First-principles data

formula & symmetry & case & method & remark & ²⁷Al principal hyperfine constant Aii (smallest in magnitude) [MHz] & ²⁷Al principal hyperfine constant Aii (middle in magnitude) [MHz] & principal ²⁷Al hyperfine coupling of largest magnitude [MHz] \\
\hline
wurtzite AlN & P63mc & Ga on Al's site next to interstitial N, charge +2, spin 1/2, about C1 symmetry, nucleus: Al with 5 N at 1.85 to 2.27 Å, 1.94 Å from the atom with the most spin & hybrid DFT (HSE06) & the isotropic part lacks core polarization & 0.21 & 0.46 & 10.7 \\